## C5LiO2Ti6 [R-3m]
r²SCAN results
crystal density: 4.64 g/cm^3
formation energy with respect to competing phases: 4 meV atom⁻¹
cohesive energy E_c: 6.78 eV/atom
N(E_F): 0.18 per eV per atom